Relaxed structures from a DFT study of the etch step (*Ge)2(*GeH)Si(OH) + H2O(g) + H2O(g) → (*Ge)2Si(OH)2 + *GeH2 + H2O(g) (H2O breaking the Si-Ge dimer bond, with a second H2O as the proton's relay) on Si0.5Ge0.5(100), with OH on each dimer's Si and H on its Ge, on alternate sides of the row

They can include metastable forms, forms that only their symmetry keeps from distorting, and reference structures, such as a clean host or a free molecule. Many lattices were held, and may come from another functional. Learned potentials proposed many of the starting structures, and made any amorphous part.

A slab (28 Ge, 28 H, 6 O and 28 Si atoms), relaxed in r2SCAN+rVV10 with the first 32 atoms held:
90
Lattice="11.0667 0 0 0 11.0667 0 0 0 27.5" pbc="T T F"
H 3.598 0.842 6.015
H 9.121 0.841 6.005
H 4.704 1.916 6.021
H 10.257 1.954 6.036
H 0.807 3.582 6.037
H 6.372 3.599 6.017
H 1.93 4.685 6.029
H 7.483 4.721 6.046
H 9.133 6.326 6.044
H 3.584 6.371 6
H 4.724 7.489 6.036
H 10.237 7.505 6.044
H 0.831 9.102 6.049
H 6.342 9.119 6.042
H 1.928 10.234 6.017
H 7.467 10.225 6.018
Ge 2.767 0 6.959
Ge 8.3 0 6.959
Si 0 2.767 6.959
Ge 5.533 2.767 6.959
Ge 2.767 5.533 6.959
Si 8.3 5.533 6.959
Si 0 8.3 6.959
Si 5.533 8.3 6.959
Si 1.383 1.383 8.343
Ge 6.917 1.383 8.343
Si 4.15 4.15 8.343
Ge 9.683 4.15 8.343
Si 1.383 6.917 8.343
Si 6.917 6.917 8.343
Ge 4.15 9.683 8.343
Ge 9.683 9.683 8.343
Si 2.719 2.811 9.674
Si 0.048 5.517 9.705
Ge 5.535 5.529 9.727
Ge 2.758 8.275 9.743
Si 8.255 8.302 9.689
Si 5.545 11.051 9.718
Ge 0.003 0.042 9.767
Ge 8.332 2.743 9.791
Ge 4.111 1.39 10.993
Ge 9.658 6.9 10.999
Si 1.361 4.131 11.133
Si 6.934 4.16 11.076
Si 1.405 9.694 11.065
Si 9.72 1.405 11.228
Ge 4.157 6.91 11.228
Ge 6.9 9.666 11.168
Ge 5.528 2.774 12.389
Si 8.267 5.547 12.379
Ge 11.062 8.318 12.38
Si 2.769 11.052 12.369
Ge 8.338 0.001 12.62
Si 0.038 2.77 12.579
Ge 2.72 5.484 12.628
Si 5.535 8.296 12.642
Si 1.449 1.287 13.821
Si 4.08 9.751 13.838
Ge 6.836 1.424 13.946
Ge 9.636 4.235 13.869
Si 6.962 6.838 13.866
Si 9.772 9.626 13.896
Ge 4.213 4.08 13.979
Ge 1.286 6.97 13.97
Si 5.003 0.414 15.117
Ge 8.774 7.822 15.089
Ge 2.252 8.89 15.139
Si 0.477 10.61 15.082
Ge 3.26 2.155 15.155
Ge 7.775 3.318 15.167
Si 6.048 5.07 15.166
Si 10.475 6.073 15.161
H 8.411 8.245 16.517
H 2.824 2.475 16.609
H 8.183 2.966 16.619
H 2.664 8.556 16.595
O 5.377 10.887 16.637
O 11.056 11.048 16.606
O 5.646 5.452 16.717
O 10.668 5.646 16.767
H 0.579 0.563 17.096
H 5.795 0.439 17.246
H 0.41 5.927 17.207
H 6.444 5.544 17.302
H 5.463 7.492 17.257
H 5.74 9.018 17.291
O 5.986 8.175 17.701
H 8.713 5.984 17.822
H 7.563 6.993 18.114
O 7.813 6.054 18.172

A slab (28 Ge, 28 H, 6 O and 28 Si atoms), relaxed in r2SCAN+rVV10 with the first 32 atoms held:
90
Lattice="11.0667 0 0 0 11.0667 0 0 0 27.5" pbc="T T F"
H 3.598 0.842 6.015
H 9.121 0.841 6.005
H 4.704 1.916 6.021
H 10.257 1.954 6.036
H 0.807 3.582 6.037
H 6.372 3.599 6.017
H 1.93 4.685 6.029
H 7.483 4.721 6.046
H 9.133 6.326 6.044
H 3.584 6.371 6
H 4.724 7.489 6.036
H 10.237 7.505 6.044
H 0.831 9.102 6.049
H 6.342 9.119 6.042
H 1.928 10.234 6.017
H 7.467 10.225 6.018
Ge 2.767 0 6.959
Ge 8.3 0 6.959
Si 0 2.767 6.959
Ge 5.533 2.767 6.959
Ge 2.767 5.533 6.959
Si 8.3 5.533 6.959
Si 0 8.3 6.959
Si 5.533 8.3 6.959
Si 1.383 1.383 8.343
Ge 6.917 1.383 8.343
Si 4.15 4.15 8.343
Ge 9.683 4.15 8.343
Si 1.383 6.917 8.343
Si 6.917 6.917 8.343
Ge 4.15 9.683 8.343
Ge 9.683 9.683 8.343
Si 2.716 2.813 9.671
Si 0.048 5.517 9.705
Ge 5.54 5.529 9.728
Ge 2.759 8.276 9.747
Si 8.253 8.301 9.687
Si 5.55 11.046 9.716
Ge 0.003 0.042 9.765
Ge 8.335 2.741 9.795
Ge 4.105 1.382 10.979
Ge 9.658 6.903 10.996
Si 1.359 4.129 11.134
Si 6.948 4.17 11.081
Si 1.401 9.696 11.065
Si 9.721 1.396 11.234
Ge 4.172 6.916 11.232
Ge 6.906 9.663 11.173
Ge 5.53 2.768 12.361
Si 8.29 5.547 12.397
Ge 11.044 8.331 12.374
Si 2.773 11.048 12.367
Si 0.029 2.768 12.583
Ge 2.697 5.52 12.613
Ge 8.345 11.051 12.637
Si 5.553 8.298 12.658
Si 1.443 1.283 13.813
Si 4.088 9.758 13.842
Ge 6.818 1.414 13.927
Ge 4.194 4.079 13.929
Ge 9.647 4.24 13.891
Si 7.02 6.86 13.891
Si 9.772 9.605 13.935
Ge 1.217 6.973 13.955
Si 4.996 0.435 15.127
Ge 3.252 2.154 15.141
Ge 7.77 3.294 15.148
Si 6.055 5.053 15.084
Ge 2.256 8.866 15.109
Si 0.496 10.598 15.085
Ge 8.902 7.736 15.158
Si 10.664 5.819 15.392
H 1.602 4.82 15.739
O 0.814 4.992 16.265
H 8.365 8.276 16.521
H 2.821 2.498 16.592
H 8.125 2.962 16.622
H 2.671 8.544 16.57
O 0.025 11.046 16.617
O 5.356 0.042 16.703
O 5.653 5.432 16.69
H 4.762 5.77 16.826
H 6.259 10.815 16.862
H 0.65 0.531 17.099
O 9.801 5.542 17.054
H 8.89 5.812 17.476
H 10.295 4.919 17.602
H 6.875 5.894 17.729
O 7.686 6.193 18.215
H 7.665 7.156 18.154

A slab (28 Ge, 28 H, 6 O and 28 Si atoms), relaxed in r2SCAN+rVV10 with the first 32 atoms held:
90
Lattice="11.0667 0 0 0 11.0667 0 0 0 27.5" pbc="T T F"
H 3.598 0.842 6.015
H 9.121 0.841 6.005
H 4.704 1.916 6.021
H 10.257 1.954 6.036
H 0.807 3.582 6.037
H 6.372 3.599 6.017
H 1.93 4.685 6.029
H 7.483 4.721 6.046
H 9.133 6.326 6.044
H 3.584 6.371 6
H 4.724 7.489 6.036
H 10.237 7.505 6.044
H 0.831 9.102 6.049
H 6.342 9.119 6.042
H 1.928 10.234 6.017
H 7.467 10.225 6.018
Ge 2.767 0 6.959
Ge 8.3 0 6.959
Si 0 2.767 6.959
Ge 5.533 2.767 6.959
Ge 2.767 5.533 6.959
Si 8.3 5.533 6.959
Si 0 8.3 6.959
Si 5.533 8.3 6.959
Si 1.383 1.383 8.343
Ge 6.917 1.383 8.343
Si 4.15 4.15 8.343
Ge 9.683 4.15 8.343
Si 1.383 6.917 8.343
Si 6.917 6.917 8.343
Ge 4.15 9.683 8.343
Ge 9.683 9.683 8.343
Si 2.722 2.808 9.672
Si 0.051 5.515 9.707
Ge 5.555 5.522 9.725
Ge 2.733 8.284 9.745
Si 8.252 8.305 9.693
Si 5.551 11.045 9.718
Ge 0.007 0.028 9.763
Ge 8.327 2.762 9.792
Ge 4.113 1.382 10.986
Ge 9.659 6.9 10.998
Si 1.365 4.124 11.131
Si 6.965 4.194 11.119
Si 1.366 9.672 11.107
Si 9.721 1.405 11.189
Ge 4.165 6.918 11.174
Ge 6.909 9.671 11.181
Ge 5.551 2.764 12.373
Si 2.767 11.038 12.362
Si 8.323 5.581 12.452
Ge 11.006 8.285 12.45
Ge 8.364 0.031 12.611
Si 0.028 2.744 12.553
Ge 2.749 5.503 12.574
Si 5.513 8.282 12.608
Si 1.444 1.273 13.805
Si 4.095 9.757 13.828
Ge 4.221 4.08 13.931
Ge 9.666 4.191 13.892
Si 6.939 6.865 13.881
Ge 1.333 6.959 13.945
Si 9.745 9.656 13.95
Ge 6.849 1.435 13.953
Si 5.013 0.43 15.12
Ge 3.278 2.137 15.104
Si 6.042 5.066 15.147
Ge 2.276 8.886 15.129
Si 0.494 10.608 15.107
Ge 7.78 3.32 15.206
Ge 8.074 8.507 15.218
Si 0.034 5.487 15.294
H 6.979 9.603 15.325
H 1.725 4.069 15.882
O 1.003 4.581 16.265
O 10.112 6.285 16.341
H 2.857 2.468 16.563
H 2.69 8.545 16.583
O 0.022 11.044 16.633
O 5.243 0.099 16.725
H 8.166 2.979 16.66
O 5.649 5.459 16.718
H 8.384 8.127 16.66
H 4.75 5.756 16.89
H 5.932 10.525 16.935
H 0.594 0.576 17.124
H 10.528 6.773 17.061
H 8.621 5.773 17.571
H 7.161 5.715 18.001
O 8.054 5.832 18.35

A slab (28 Ge, 28 H, 6 O and 28 Si atoms), relaxed in r2SCAN+rVV10 with the first 32 atoms held:
90
Lattice="11.0667 0 0 0 11.0667 0 0 0 27.5" pbc="T T F"
H 3.598 0.842 6.015
H 9.121 0.841 6.005
H 4.704 1.916 6.021
H 10.257 1.954 6.036
H 0.807 3.582 6.037
H 6.372 3.599 6.017
H 1.93 4.685 6.029
H 7.483 4.721 6.046
H 9.133 6.326 6.044
H 3.584 6.371 6
H 4.724 7.489 6.036
H 10.237 7.505 6.044
H 0.831 9.102 6.049
H 6.342 9.119 6.042
H 1.928 10.234 6.017
H 7.467 10.225 6.018
Ge 2.767 0 6.959
Ge 8.3 0 6.959
Si 0 2.767 6.959
Ge 5.533 2.767 6.959
Ge 2.767 5.533 6.959
Si 8.3 5.533 6.959
Si 0 8.3 6.959
Si 5.533 8.3 6.959
Si 1.383 1.383 8.343
Ge 6.917 1.383 8.343
Si 4.15 4.15 8.343
Ge 9.683 4.15 8.343
Si 1.383 6.917 8.343
Si 6.917 6.917 8.343
Ge 4.15 9.683 8.343
Ge 9.683 9.683 8.343
Si 2.719 2.811 9.673
Si 0.051 5.511 9.707
Ge 5.541 5.527 9.727
Ge 2.757 8.278 9.742
Si 8.257 8.3 9.689
Si 5.543 11.051 9.719
Ge 11.065 0.047 9.764
Ge 8.334 2.743 9.791
Ge 4.111 1.393 10.996
Ge 9.658 6.894 10.996
Si 1.361 4.122 11.138
Si 6.942 4.161 11.082
Si 1.399 9.702 11.058
Si 9.719 1.406 11.233
Ge 4.162 6.912 11.219
Ge 6.907 9.67 11.166
Ge 5.533 2.776 12.389
Si 8.28 5.542 12.393
Ge 11.063 8.317 12.364
Si 2.755 11.062 12.369
Ge 8.337 0.006 12.632
Si 0.031 2.766 12.596
Ge 2.728 5.482 12.61
Si 5.543 8.3 12.63
Si 4.087 9.761 13.812
Si 1.442 1.289 13.852
Ge 9.638 4.234 13.904
Si 6.968 6.845 13.861
Ge 1.285 6.957 13.932
Si 9.779 9.622 13.895
Ge 6.836 1.435 13.963
Ge 4.224 4.094 13.968
Si 4.975 0.436 15.098
Ge 8.801 7.798 15.083
Ge 2.292 8.845 15.104
Si 0.525 10.547 15.08
Ge 3.254 2.185 15.155
Ge 7.753 3.341 15.196
Si 6.035 5.111 15.183
Si 10.521 6.059 15.186
H 8.444 8.193 16.539
H 2.847 2.494 16.615
H 8.162 2.972 16.645
H 2.722 8.54 16.559
O 5.298 10.894 16.631
O 5.65 5.526 16.717
O 0.201 10.808 16.71
O 10.831 5.68 16.752
H 10.701 0.488 16.93
H 5.541 6.483 16.914
H 5.4 9.043 17.047
H 6.701 8.259 17.219
H 5.488 0.47 17.322
H 10.954 6.482 17.302
O 5.741 8.164 17.286
H 0.043 9.051 17.625
O 0.174 8.165 18.005
H 1.082 8.18 18.324

A slab (28 Ge, 28 H, 6 O and 28 Si atoms), relaxed in r2SCAN+rVV10 with the first 32 atoms held:
90
Lattice="11.0667 0 0 0 11.0667 0 0 0 27.5" pbc="T T F"
H 3.598 0.842 6.015
H 9.121 0.841 6.005
H 4.704 1.916 6.021
H 10.257 1.954 6.036
H 0.807 3.582 6.037
H 6.372 3.599 6.017
H 1.93 4.685 6.029
H 7.483 4.721 6.046
H 9.133 6.326 6.044
H 3.584 6.371 6
H 4.724 7.489 6.036
H 10.237 7.505 6.044
H 0.831 9.102 6.049
H 6.342 9.119 6.042
H 1.928 10.234 6.017
H 7.467 10.225 6.018
Ge 2.767 0 6.959
Ge 8.3 0 6.959
Si 0 2.767 6.959
Ge 5.533 2.767 6.959
Ge 2.767 5.533 6.959
Si 8.3 5.533 6.959
Si 0 8.3 6.959
Si 5.533 8.3 6.959
Si 1.383 1.383 8.343
Ge 6.917 1.383 8.343
Si 4.15 4.15 8.343
Ge 9.683 4.15 8.343
Si 1.383 6.917 8.343
Si 6.917 6.917 8.343
Ge 4.15 9.683 8.343
Ge 9.683 9.683 8.343
Si 2.721 2.808 9.675
Si 0.055 5.509 9.704
Ge 5.538 5.531 9.725
Ge 2.755 8.279 9.745
Si 8.254 8.302 9.688
Si 5.54 11.054 9.721
Ge 0.004 0.044 9.765
Ge 8.336 2.739 9.79
Ge 4.105 1.389 11.006
Ge 9.664 6.896 10.985
Si 1.366 4.121 11.139
Si 6.938 4.159 11.069
Si 1.408 9.707 11.069
Si 9.724 1.402 11.232
Ge 4.159 6.914 11.223
Ge 6.9 9.67 11.166
Ge 5.532 2.784 12.385
Si 8.284 5.537 12.368
Ge 11.056 8.321 12.36
Si 2.761 11.059 12.398
Ge 8.337 0.003 12.622
Si 0.047 2.755 12.594
Ge 2.735 5.476 12.619
Si 5.525 8.312 12.636
Si 6.963 6.836 13.823
Si 1.448 1.291 13.878
Ge 6.83 1.427 13.938
Ge 9.644 4.227 13.876
Ge 1.306 6.985 13.925
Si 9.772 9.621 13.889
Si 4.1 9.781 13.861
Ge 4.217 4.075 13.987
Si 6.073 5.082 15.144
Si 10.524 6.083 15.119
Ge 8.778 7.788 15.057
Ge 2.272 8.879 15.125
Si 0.481 10.579 15.104
Si 5.034 0.437 15.174
Ge 3.274 2.158 15.192
Ge 7.773 3.315 15.171
H 8.374 8.089 16.521
H 2.843 2.519 16.631
H 8.179 2.988 16.631
H 2.67 8.519 16.58
O 5.804 5.496 16.728
O 10.937 5.828 16.729
O 0.026 10.952 16.661
O 5.466 11.064 16.694
H 6.427 0.03 16.886
H 9.061 0.171 16.933
H 5.219 6.243 16.889
H 8.343 9.908 17.134
O 8.18 10.859 17.091
H 10.397 5.187 17.207
H 11.055 10.138 17.21
H 10.956 7.614 17.579
O 10.949 8.498 17.99
H 0.546 8.446 18.685

A slab (28 Ge, 28 H, 6 O and 28 Si atoms), relaxed in r2SCAN+rVV10 with the first 32 atoms held:
90
Lattice="11.0667 0 0 0 11.0667 0 0 0 27.5" pbc="T T F"
H 3.598 0.842 6.015
H 9.121 0.841 6.005
H 4.704 1.916 6.021
H 10.257 1.954 6.036
H 0.807 3.582 6.037
H 6.372 3.599 6.017
H 1.93 4.685 6.029
H 7.483 4.721 6.046
H 9.133 6.326 6.044
H 3.584 6.371 6
H 4.724 7.489 6.036
H 10.237 7.505 6.044
H 0.831 9.102 6.049
H 6.342 9.119 6.042
H 1.928 10.234 6.017
H 7.467 10.225 6.018
Ge 2.767 0 6.959
Ge 8.3 0 6.959
Si 0 2.767 6.959
Ge 5.533 2.767 6.959
Ge 2.767 5.533 6.959
Si 8.3 5.533 6.959
Si 0 8.3 6.959
Si 5.533 8.3 6.959
Si 1.383 1.383 8.343
Ge 6.917 1.383 8.343
Si 4.15 4.15 8.343
Ge 9.683 4.15 8.343
Si 1.383 6.917 8.343
Si 6.917 6.917 8.343
Ge 4.15 9.683 8.343
Ge 9.683 9.683 8.343
Si 2.72 2.811 9.674
Si 0.049 5.516 9.706
Ge 5.536 5.529 9.727
Ge 2.758 8.275 9.744
Si 8.255 8.302 9.689
Si 5.545 11.05 9.717
Ge 0.003 0.042 9.766
Ge 8.333 2.743 9.791
Ge 4.112 1.39 10.992
Ge 9.66 6.901 10.998
Si 1.363 4.13 11.134
Si 6.936 4.161 11.077
Si 1.405 9.696 11.065
Si 9.722 1.406 11.229
Ge 4.16 6.912 11.227
Ge 6.902 9.668 11.168
Ge 5.528 2.777 12.388
Si 8.271 5.546 12.38
Ge 11.063 8.319 12.379
Si 2.769 11.054 12.369
Ge 8.342 0 12.623
Si 0.039 2.771 12.582
Ge 2.722 5.485 12.627
Si 5.538 8.298 12.641
Si 1.45 1.288 13.824
Si 4.082 9.753 13.837
Ge 6.838 1.426 13.945
Ge 9.637 4.237 13.874
Si 6.965 6.839 13.863
Si 9.774 9.623 13.899
Ge 4.213 4.081 13.978
Ge 1.288 6.97 13.965
Si 5.005 0.416 15.115
Ge 8.778 7.819 15.093
Ge 2.253 8.89 15.136
Si 0.477 10.608 15.085
Ge 3.261 2.155 15.157
Ge 7.773 3.324 15.169
Si 6.043 5.075 15.164
Si 10.485 6.071 15.164
H 8.408 8.237 16.523
H 2.827 2.47 16.612
H 8.174 2.977 16.624
H 2.666 8.558 16.592
O 5.379 10.887 16.635
O 11.053 11.038 16.61
O 5.618 5.468 16.704
O 10.691 5.625 16.76
H 0.597 0.503 17.129
H 5.789 0.438 17.25
H 0.385 5.987 17.224
H 5.42 7.524 17.223
H 6.399 5.573 17.314
H 5.717 9.045 17.287
O 5.93 8.194 17.699
H 8.601 6.041 17.874
O 7.706 6.102 18.231
H 7.436 7.036 18.155

A slab (28 Ge, 28 H, 6 O and 28 Si atoms), relaxed in r2SCAN+rVV10 with the first 32 atoms held:
90
Lattice="11.0667 0 0 0 11.0667 0 0 0 27.5" pbc="T T F"
H 3.598 0.842 6.015
H 9.121 0.841 6.005
H 4.704 1.916 6.021
H 10.257 1.954 6.036
H 0.807 3.582 6.037
H 6.372 3.599 6.017
H 1.93 4.685 6.029
H 7.483 4.721 6.046
H 9.133 6.326 6.044
H 3.584 6.371 6
H 4.724 7.489 6.036
H 10.237 7.505 6.044
H 0.831 9.102 6.049
H 6.342 9.119 6.042
H 1.928 10.234 6.017
H 7.467 10.225 6.018
Ge 2.767 0 6.959
Ge 8.3 0 6.959
Si 0 2.767 6.959
Ge 5.533 2.767 6.959
Ge 2.767 5.533 6.959
Si 8.3 5.533 6.959
Si 0 8.3 6.959
Si 5.533 8.3 6.959
Si 1.383 1.383 8.343
Ge 6.917 1.383 8.343
Si 4.15 4.15 8.343
Ge 9.683 4.15 8.343
Si 1.383 6.917 8.343
Si 6.917 6.917 8.343
Ge 4.15 9.683 8.343
Ge 9.683 9.683 8.343
Si 2.72 2.811 9.674
Si 0.049 5.517 9.706
Ge 5.536 5.529 9.726
Ge 2.757 8.276 9.743
Si 8.256 8.302 9.69
Si 5.546 11.049 9.717
Ge 0.002 0.043 9.766
Ge 8.333 2.743 9.791
Ge 4.113 1.388 10.99
Ge 9.658 6.899 10.999
Si 1.362 4.13 11.133
Si 6.936 4.161 11.076
Si 1.403 9.696 11.063
Si 9.721 1.405 11.23
Ge 4.16 6.911 11.226
Ge 6.903 9.667 11.169
Ge 5.528 2.775 12.385
Si 8.27 5.545 12.382
Ge 11.059 8.321 12.378
Si 2.768 11.053 12.366
Ge 8.34 0.001 12.625
Si 0.037 2.772 12.582
Ge 2.722 5.485 12.623
Si 5.539 8.296 12.64
Si 1.449 1.288 13.819
Si 4.081 9.751 13.834
Ge 6.836 1.428 13.945
Ge 9.634 4.235 13.876
Si 6.965 6.838 13.866
Si 9.772 9.623 13.902
Ge 4.211 4.079 13.973
Ge 1.288 6.972 13.959
Si 5.002 0.417 15.109
Ge 8.781 7.814 15.096
Ge 2.253 8.889 15.132
Si 0.478 10.61 15.083
Ge 3.259 2.155 15.151
Ge 7.768 3.324 15.172
Si 6.037 5.074 15.164
Si 10.492 6.066 15.162
H 8.408 8.231 16.525
H 2.828 2.469 16.608
H 8.17 2.971 16.626
H 2.667 8.555 16.589
O 5.371 10.891 16.632
O 11.061 11.049 16.609
O 5.594 5.464 16.7
O 10.727 5.609 16.75
H 0.587 0.561 17.098
H 5.779 0.444 17.246
H 0.391 6.025 17.219
H 5.367 7.54 17.178
H 5.677 9.061 17.249
H 6.364 5.585 17.319
O 5.887 8.203 17.651
H 8.54 6.09 17.905
H 7.356 7.07 18.155
O 7.643 6.143 18.258

A slab (28 Ge, 28 H, 6 O and 28 Si atoms), relaxed in r2SCAN+rVV10 with the first 32 atoms held:
90
Lattice="11.0667 0 0 0 11.0667 0 0 0 27.5" pbc="T T F"
H 3.598 0.842 6.015
H 9.121 0.841 6.005
H 4.704 1.916 6.021
H 10.257 1.954 6.036
H 0.807 3.582 6.037
H 6.372 3.599 6.017
H 1.93 4.685 6.029
H 7.483 4.721 6.046
H 9.133 6.326 6.044
H 3.584 6.371 6
H 4.724 7.489 6.036
H 10.237 7.505 6.044
H 0.831 9.102 6.049
H 6.342 9.119 6.042
H 1.928 10.234 6.017
H 7.467 10.225 6.018
Ge 2.767 0 6.959
Ge 8.3 0 6.959
Si 0 2.767 6.959
Ge 5.533 2.767 6.959
Ge 2.767 5.533 6.959
Si 8.3 5.533 6.959
Si 0 8.3 6.959
Si 5.533 8.3 6.959
Si 1.383 1.383 8.343
Ge 6.917 1.383 8.343
Si 4.15 4.15 8.343
Ge 9.683 4.15 8.343
Si 1.383 6.917 8.343
Si 6.917 6.917 8.343
Ge 4.15 9.683 8.343
Ge 9.683 9.683 8.343
Si 2.719 2.812 9.675
Si 0.047 5.519 9.705
Ge 5.538 5.529 9.722
Ge 2.756 8.276 9.748
Si 8.253 8.304 9.692
Si 5.547 11.049 9.717
Ge 0.004 0.041 9.763
Ge 8.337 2.734 9.792
Ge 4.11 1.384 10.989
Ge 9.662 6.907 10.999
Si 1.358 4.131 11.131
Si 6.939 4.159 11.067
Si 1.397 9.697 11.068
Si 9.72 1.387 11.234
Ge 4.168 6.911 11.225
Ge 6.903 9.672 11.176
Ge 5.535 2.771 12.373
Si 8.277 5.539 12.37
Ge 11.048 8.332 12.39
Si 2.769 11.048 12.37
Si 0.035 2.76 12.573
Ge 2.718 5.495 12.613
Si 5.537 8.304 12.647
Ge 8.35 11.05 12.652
Si 1.445 1.283 13.815
Ge 6.837 1.431 13.942
Ge 4.197 4.068 13.945
Ge 9.635 4.228 13.861
Si 6.99 6.846 13.852
Ge 1.301 6.995 13.943
Si 4.073 9.752 13.85
Si 9.778 9.607 13.959
Si 5.019 0.411 15.116
Ge 3.271 2.137 15.132
Si 6.014 5.099 15.104
Si 0.48 10.642 15.134
Ge 7.754 3.342 15.173
Si 10.564 6.015 15.157
Ge 8.814 7.749 15.15
Ge 2.244 8.899 15.163
O 0.084 0.091 16.642
H 2.865 2.441 16.598
H 8.15 3 16.633
O 5.441 5.571 16.611
H 8.368 8.106 16.583
H 2.672 8.525 16.601
O 5.398 10.918 16.632
O 10.999 5.49 16.671
H 0.12 1.054 16.814
H 0.893 5.594 16.877
H 11.015 3.659 17.047
H 3.46 5.539 16.983
H 2.619 4.262 17.124
H 5.999 6.179 17.109
H 5.939 0.427 17.181
O 2.559 5.226 17.167
O 0.184 2.771 17.382
H 10.961 2.775 18.3

A slab (28 Ge, 26 H, 5 O and 28 Si atoms), relaxed in r2SCAN+rVV10 with the first 32 atoms held:
87
Lattice="11.0667 0 0 0 11.0667 0 0 0 27.5" pbc="T T F"
H 3.598 0.842 6.015
H 9.121 0.841 6.005
H 4.704 1.916 6.021
H 10.257 1.954 6.036
H 0.807 3.582 6.037
H 6.372 3.599 6.017
H 1.93 4.685 6.029
H 7.483 4.721 6.046
H 9.133 6.326 6.044
H 3.584 6.371 6
H 4.724 7.489 6.036
H 10.237 7.505 6.044
H 0.831 9.102 6.049
H 6.342 9.119 6.042
H 1.928 10.234 6.017
H 7.467 10.225 6.018
Ge 2.767 0 6.959
Ge 8.3 0 6.959
Si 0 2.767 6.959
Ge 5.533 2.767 6.959
Ge 2.767 5.533 6.959
Si 8.3 5.533 6.959
Si 0 8.3 6.959
Si 5.533 8.3 6.959
Si 1.383 1.383 8.343
Ge 6.917 1.383 8.343
Si 4.15 4.15 8.343
Ge 9.683 4.15 8.343
Si 1.383 6.917 8.343
Si 6.917 6.917 8.343
Ge 4.15 9.683 8.343
Ge 9.683 9.683 8.343
Si 2.722 2.81 9.674
Si 0.056 5.512 9.706
Ge 5.55 5.523 9.726
Ge 2.737 8.283 9.746
Si 8.252 8.306 9.689
Si 5.546 11.051 9.717
Ge 0.009 0.024 9.763
Ge 8.326 2.76 9.79
Ge 4.112 1.388 10.993
Ge 9.664 6.903 10.989
Si 1.37 4.129 11.136
Si 6.955 4.183 11.113
Si 1.376 9.675 11.107
Si 9.726 1.405 11.185
Ge 4.152 6.907 11.185
Ge 6.902 9.67 11.171
Ge 5.538 2.775 12.39
Si 8.322 5.575 12.424
Ge 11.02 8.278 12.443
Si 2.77 11.043 12.37
Si 0.035 2.743 12.546
Ge 8.352 0.035 12.594
Ge 2.74 5.501 12.607
Si 5.498 8.291 12.603
Si 1.454 1.291 13.81
Si 6.933 6.858 13.841
Si 4.086 9.754 13.841
Ge 6.836 1.416 13.946
Ge 9.659 4.191 13.863
Si 9.763 9.677 13.911
Ge 4.221 4.088 13.972
Ge 1.31 6.959 13.979
Si 4.992 0.439 15.123
Ge 3.266 2.156 15.134
Si 6.072 5.085 15.148
Ge 2.26 8.892 15.145
Si 0.494 10.628 15.097
Ge 7.781 3.307 15.167
Ge 8.148 8.444 15.163
Si 0.049 5.414 15.304
H 7.095 9.483 15.607
O 1.061 4.239 15.867
H 8.643 7.901 16.519
O 0.01 0.025 16.614
H 2.897 2.408 16.618
H 8.18 2.98 16.626
H 9.864 6.805 16.602
H 2.668 8.571 16.602
O 5.258 0.103 16.726
H 1.564 4.463 16.658
O 5.753 5.655 16.675
O 10.45 6.04 16.665
H 5.895 10.473 16.916
H 0.524 0.725 17.029
H 5.649 4.997 17.369

A slab (28 Ge, 26 H, 5 O and 28 Si atoms), relaxed in r2SCAN+rVV10 with the first 32 atoms held:
87
Lattice="11.0667 0 0 0 11.0667 0 0 0 27.5" pbc="T T F"
H 3.598 0.842 6.015
H 9.121 0.841 6.005
H 4.704 1.916 6.021
H 10.257 1.954 6.036
H 0.807 3.582 6.037
H 6.372 3.599 6.017
H 1.93 4.685 6.029
H 7.483 4.721 6.046
H 9.133 6.326 6.044
H 3.584 6.371 6
H 4.724 7.489 6.036
H 10.237 7.505 6.044
H 0.831 9.102 6.049
H 6.342 9.119 6.042
H 1.928 10.234 6.017
H 7.467 10.225 6.018
Ge 2.767 0 6.959
Ge 8.3 0 6.959
Si 0 2.767 6.959
Ge 5.533 2.767 6.959
Ge 2.767 5.533 6.959
Si 8.3 5.533 6.959
Si 0 8.3 6.959
Si 5.533 8.3 6.959
Si 1.383 1.383 8.343
Ge 6.917 1.383 8.343
Si 4.15 4.15 8.343
Ge 9.683 4.15 8.343
Si 1.383 6.917 8.343
Si 6.917 6.917 8.343
Ge 4.15 9.683 8.343
Ge 9.683 9.683 8.343
Si 2.721 2.81 9.674
Si 0.055 5.512 9.706
Ge 5.551 5.522 9.727
Ge 2.738 8.282 9.745
Si 8.252 8.306 9.69
Si 5.546 11.051 9.718
Ge 0.009 0.024 9.763
Ge 8.326 2.759 9.79
Ge 4.113 1.388 10.994
Ge 9.664 6.901 10.99
Si 1.368 4.128 11.136
Si 6.955 4.183 11.114
Si 1.376 9.674 11.106
Si 9.725 1.403 11.186
Ge 4.154 6.909 11.184
Ge 6.903 9.672 11.173
Ge 5.535 2.779 12.391
Si 8.319 5.576 12.425
Ge 11.017 8.28 12.442
Si 2.767 11.044 12.37
Si 0.031 2.742 12.548
Ge 8.355 0.034 12.6
Ge 2.74 5.501 12.603
Si 5.506 8.288 12.604
Si 1.452 1.29 13.812
Si 6.939 6.86 13.847
Si 4.083 9.748 13.836
Ge 6.836 1.422 13.948
Ge 9.656 4.193 13.867
Si 9.758 9.668 13.918
Ge 4.218 4.092 13.971
Ge 1.308 6.956 13.972
Si 4.994 0.422 15.109
Ge 3.27 2.155 15.126
Ge 2.257 8.888 15.14
Si 0.491 10.625 15.096
Ge 7.779 3.312 15.181
Si 6.069 5.079 15.156
Ge 8.149 8.443 15.181
Si 0.06 5.408 15.303
H 7.109 9.459 15.677
O 1.088 4.24 15.849
H 8.686 7.854 16.502
O 0.016 0.013 16.619
H 2.903 2.395 16.614
H 8.178 2.978 16.638
H 9.866 6.764 16.626
H 2.671 8.561 16.596
H 1.493 4.41 16.707
O 5.77 5.479 16.74
O 10.482 6.02 16.679
O 5.296 10.96 16.657
H 5.297 6.301 16.898
H 0.568 0.668 17.058
H 5.753 0.509 17.238
